DFT results

| Formula | Symmetry | System | Functional | Remark | Result |
|---|---|---|---|---|---|
| low quartz (SiO2) | - | Ag_i defect | DD-RSH-CAM | - | distance from the Ag atom to its nearest neighbour, O (charge +2) 2.04 Å; distance from the Ag atom to its nearest neighbour, O (charge +1) 2.28 Å; distance from the Ag atom to its nearest neighbour, Si (charge -1) 2.38 Å |
| interstitial H in amorphous In-Ga-Zn oxide (In:Ga:Zn = 2:3:1) | - | 174-atom sample no. 5 | r²SCAN | a learned potential made the glass; not checked against measurements; the RPA puts such levels lower in energy | transition level below conduction band (+1/-1, between each charge's most stable site, counting only the hydride at -1) -1.06 eV; transition level below conduction band (+1/-1, between each charge's most stable site) -0.97 eV |
| Ti(CH3CH(CH3)O)3(CH3C(CH3)O) adsorbed on Al-terminated γ-TiAl(110) | - | - | rev-vdW-DF2 | this method missed its lab check | formation energy (against Ti(s), CH4(g), H2O(g) and H2(g)) 1.76 eV |
| polar orthorhombic HfO2 | Pca21, no. 29 | Ti_Hf defect | r²SCAN | - | distance from the Ti atom to its nearest neighbour, O (charge -1) 2.02 Å; displacement of the Ti atom from the lattice site (charge -1) 0.06 Å; distance from the Ti atom to its nearest neighbour, O (charge -2) 2.14 Å; displacement of the Ti atom from the lattice site (charge -2) 0.07 Å |
| WSi2 | I4/mmm, no. 139 | Mg_W defect | RPBE on r²SCAN geometries | not checked against measurements; may not be converged with the cell's size | solution energy (against bulk Mg and bulk W) 2.81 eV |
| cation-codoped polar orthorhombic HfO2 containing Y (3.12% of cation sites) and Nb (3.12% of cation sites) | - | stress-free, one Hf30YNbO64 SQS, homogeneous ferroelectric reversal, oxygen shifting across the cation planes via the Pbcm phase | r²SCAN+rVV10 | - | mean travel of the anions relative to the cations 0.691 Å; effective charge of an anion over its travel -2.04 e |
| B at the [1-10]-tilt Σ11 (113) symmetric grain boundary in fcc Rh | - | solute coverage 1.19 atoms/nm² | r²SCAN | this method missed its lab check | segregation energy from its most stable site in bulk Rh (negative if bound) (most stable site) -0.84 eV |
| β-Si3N4 | P63/m, no. 176 | Rh_Si defect | DD-RSH-CAM | - | distance from the Rh atom to its nearest neighbour, N (charge +1) 1.79 Å; displacement of the Rh atom from the lattice site (charge +1) 0.21 Å; distance from the Rh atom to its nearest neighbour, N (charge 0) 1.84 Å; displacement of the Rh atom from the lattice site (charge 0) 0.30 Å; distance from the Rh atom to its nearest neighbour, N (charge -1) 1.91 Å; displacement of the Rh atom from the lattice site (charge -1) 0.24 Å |
| Nb_Mo in freestanding 1L MoS2 (2H phase, biaxial strain ε = −2%) | - | - | r²SCAN+rVV10 | - | most stable charge with Fermi level in mid gap -1 e |
| the gas-phase silylation MoBr4 + SiH4 → Mo(SiH3)Br3 + HBr | - | - | ωB97X-D3(BJ) | - | Mo-Br distance (reacting bond in the first reactant) 2.36 Å; Mo-Br Mayer bond order (reacting bond in the first reactant) 1.17; Hirshfeld charge on the Mo in the first reactant 0.49 e; H-Si distance (reacting bond in the second reactant) 1.48 Å; H-Si Mayer bond order (reacting bond in the second reactant) 0.96 |
| N in place of one Si atom 0.3 Å below the Si-terminated C49-TiSi2(021) surface | - | axes a < c < b, N relaxes off the site | BEEF-vdW on rescaled rev-vdW-DF2 geometries | the same calculation in rev-vdW-DF2 missed its lab check on pure metals; the real surface would probably be partly covered by its own adatoms | substitution energy (N taken from gaseous NH3 minus 3/2 H2, Si returned to solid Si) 0.50 eV; segregation energy (from the like site 5.1 Å deep, negative if this site is favored) -2.54 eV |
| adsorbate-free Ru (0001) facet | - | surface Ru atom (bonded to 9 Ru, and to C and Cr of the adsorbate; level with the adsorbate-free surface's top heavy atom) beside reacted Cr(CO)6 (split into C4CrO4 (on Ru) and 2 × CO (on Ru)), θ = 0.99 nm⁻² | r²SCAN on r²SCAN+rVV10 geometries | other products may be lower | Bader charge of Ru (ground state) -0.11 e; Bader charge of Ru (with the core hole, counting its charge) -0.40 e |
| ring-opening of surface-bound cyclo[CCHCHCHCHCH] into CHCHCHCHCCH* on the nitrogen/titanium-terminated (100) facet of TiN | - | - | r²SCAN+rVV10//rev-vdW-DF2 | not checked against measurements | reaction energy (each species adsorbed separately) 1.94 eV |
| gaseous SiMe2(NHMe) | - | name: dimethyl(methylamido)silicon | binary-encounter-Bethe (BEB) theory on Hartree-Fock orbitals with an ωB97M-V threshold | not checked against measurements | electron-impact ionization rate coefficient (Maxwellian electrons, kT = 2 eV) 9.5e-16 m³/s; electron-impact ionization rate coefficient (Maxwellian electrons, kT = 3 eV) 4.7e-15 m³/s; electron-impact ionization rate coefficient (Maxwellian electrons, kT = 5 eV) 2.3e-14 m³/s; electron-impact ionization rate coefficient (Maxwellian electrons, kT = 10 eV) 1.1e-13 m³/s |
| gas-phase dissociation MnCp(OH) → MnCp + OH | - | - | B2GP-PLYP-D3(BJ)//ωB97X-D3(BJ) | not checked against measurements | bond dissociation energy at 0 K 4.15 eV |
| gas-phase electron-impact dissociative ionization e + VO(NH2)3 → VO(NH2)2⁺ + NH2 + 2e | - | - | r²SCAN-D4//ωB97X-D3(BJ) | not checked against measurements | thermochemical threshold energy at 0 K 10.85 eV |
| rocksalt-structured GaN with 4.17% of its cation sites taken by Mg and 4.17% by Hf | - | fully relaxed, single Ga44Mg2Hf2N48 SQS | r²SCAN | not checked against measurements | lattice constant a 4.243 Å |
| F on O's site in amorphous InGaZnO4 | - | at an O site originally bonded to Ga at 1.86 Å, In at 2.17 Å, Zn at 2.18 Å, Zn at 2.19 Å | HSE06 | a learned potential made the glass; not checked against measurements; one site in one model | reaction energy of filling the O vacancy (negative if favourable) (from ½F2, charge 0 when empty and +1 when filled, Fermi level at the conduction band minimum) -4.39 eV; reaction energy of filling the O vacancy (negative if favourable) (from ½F2, charge +2 when empty and +1 when filled, Fermi level at the conduction band minimum) -4.45 eV |
| W on Si's site in free-standing monolayer WSi2N4 | - | - | dielectric-dependent range-separated hybrid r²SCAN | - | most stable charge with Fermi level in mid gap 0.00 e; highest stable charge 1 e; lowest stable charge -1 e |
| dissociation of adsorbed C2H5 into C2H4* and H* on Si-terminated NiSi2(111) | - | - | rev-vdW-DF2 | - | C-H distance in the transition state (breaking bond) 1.99 Å; magnitude of the transition state's imaginary frequency (rigid slab) 441 cm-1; net Bader charge on the adsorbate in the transition state -0.68 e; zero-point correction to the forward barrier -0.18 eV |
| atomic aluminum overlayer on the copper (111) surface | - | in-plane cell area 0.9 nm² | optB88-vdW//rev-vdW-DF2 | not checked against measurements; lies above a mixture of thinner and denser layers in rev-vdW-DF2 | mean formation energy per adsorbate (4.4 per nm², against Al(s)) -0.14 eV; mean formation energy per adsorbate (6.7 per nm², against Al(s)) -0.27 eV; mean formation energy per adsorbate (8.9 per nm², against Al(s)) -0.30 eV; mean formation energy per adsorbate (11.1 per nm², against Al(s)) -0.37 eV |
| Si–Si bond cleavage in the SiGeSn cluster model Si(SiH3)(SnH3)(OH)-SiH3 by HF2⁻ in aqueous solution | - | 3 added explicit waters, c(etchant) = 1 mol/L, along the associative path | PBE0-D3(BJ)/SMD//B3LYP-D4 | this method missed its lab check | Gibbs energy of the reactant complex relative to the separated reactants (25 °C) 16.1 kJ/mol; Gibbs energy of the first transition state relative to the separated reactants (Si-F forms, 25 °C) 57.7 kJ/mol; Gibbs energy of the intermediate relative to the separated reactants (adduct, 25 °C) 28.8 kJ/mol; Gibbs energy of the second transition state relative to the separated reactants (Si-Si breaks and 2 H transfers, 25 °C) 96.5 kJ/mol; Gibbs energy of the product complex relative to the separated reactants (25 °C) -52.3 kJ/mol |
| Zr-O cleavage by aqueous HO2⁻ (O-O bond preserved) in a Zr(OH)3-OZr(OH)3 cluster representing ZrO2 | - | with 3 extra explicit water molecules and 1 M etchant, route where the new group first attaches to the metal | ωB97M-V/SMD//B3LYP-D4 | this method missed its lab check; includes the metal's uptake of water; the metal may hold too few waters; forms with a further bridge, which can be much lower, were left out | Gibbs energy of the reactant complex relative to the separated reactants (25 °C) -69.5 kJ/mol; Gibbs energy of the first intermediate relative to the separated reactants (with the bond whole and a new group other than water on the metal, 25 °C) -84.4 kJ/mol; Gibbs energy of the second transition state relative to the separated reactants (H transfer, 25 °C) -81.2 kJ/mol; Gibbs energy of the second intermediate relative to the separated reactants (with the bond whole and a new group other than water on the metal, 25 °C) -98.7 kJ/mol; Gibbs energy of the third transition state relative to the separated reactants (Zr-O forms and H transfer, 25 °C) -79.6 kJ/mol; Gibbs energy of the third intermediate relative to the separated reactants (with the bond whole and a new group other than water on the metal, 25 °C) -112.4 kJ/mol |
| reaction of Ni(tmeda)Cl2* with Al(CH3)2* to form Ni(tmeda)Cl* and Al(CH3)2Cl* on Al/Ni-terminated NiAl(110) | - | tmeda: tetramethylethylenediamine | r²SCAN+rVV10//rev-vdW-DF2 | the same calculation in rev-vdW-DF2 missed its lab check; only an estimate, as no saddle converged; further bonds break past the saddle | activation barrier from the separately adsorbed reactants 0.04 eV |
| aqueous-phase scission of the germanium–oxygen bond in Ge(OH)2F-OGe(OH)3 (a molecular model for GeO2) by the OH⁻ ion | - | 3 added explicit waters, c(etchant) = 1 mol/L, along the associative path | ωB97M-V/SMD//B3LYP-D4 | this method missed its lab check | electronic energy of the reactant complex relative to the separated reactants -122.5 kJ/mol; electronic energy of the first transition state relative to the separated reactants (Ge-O forms and H transfer) -106.7 kJ/mol; electronic energy of the intermediate relative to the separated reactants (adduct) -162.7 kJ/mol; electronic energy of the second transition state relative to the separated reactants (Ge-O breaks) -108.0 kJ/mol; electronic energy of the product complex relative to the separated reactants -154.4 kJ/mol |
| α-AlF3(01-12) at its fivefold site | - | ligand transfer F* + SiCl2(CH3)2 → Cl* + SiFCl(CH3)2, which hands Cl to a top Al atom (originally bonded to 5 F), 1.92 nm² cell | rev-vdW-DF2//r²SCAN+rVV10 | not checked against measurements; the ligand ends on another atom | reaction energy (from the separated reactants to the separated products) -0.08 eV; desorption energy of the gaseous product 0.79 eV |
| amorphous In-Ga-Zn oxide (In:Ga:Zn = 3:1:1) | - | In atom (bonded to 6 O; 3.61 Å from the defect) at an O vacancy (charge 0; the missing O was bonded to 4 In; nearest metals In at 1.9 Å, In at 2.0 Å, In at 2.6 Å, In at 2.6 Å and In at 3.6 Å) | HSE06 on r²SCAN geometries | such values missed their lab check, which had only other elements; a learned potential made the glass | quadrupole coupling C_Q of ¹¹⁵In -180 MHz |
| hydrogenated amorphous silicon carbonitride (SiCN:H) with 39% H | - | - | HSE06 on r²SCAN+rVV10 cells | the glass is a bond-switching model | computed gap with tail states 4.76 eV |
| gaseous GaMe2(OMe) | - | name: methoxodimethylgallium | CCSD(T)//ωB97X-D3(BJ) | not checked against measurements; the ion is at best metastable | adiabatic electron affinity 0.01 eV; anion vertical detachment energy 0.93 eV |
| Al3Sc | Pm-3m, no. 221 | W_Sc defect | PBEsol on r²SCAN geometries | not checked against measurements | solution energy (against bulk W and bulk Sc) 2.30 eV |
| Hf0.5Zr0.5O2 (polar orthorhombic, Pca2_1) co-doped with La on 6.25% and Si on 3.12% of cation sites, with charge-compensating vacancies on 1.56% of the O sublattice | - | 0 GPa, one Zr15Hf14La2SiO63 quasirandom supercell, spatially uniform +P to −P switching, tetragonal pathway | r²SCAN+rVV10 | includes an atom's hop to another site | volume per cation site (at the transition state) 34.53 Å³; computed band gap (at the transition state) 4.3 eV |
| gaseous WCp⁻ | - | triplet, anion of: (cyclopentadienyl)tungsten | ωB97X-D3(BJ) | a ground state's spin is unsure | zero-point energy 2.218 eV |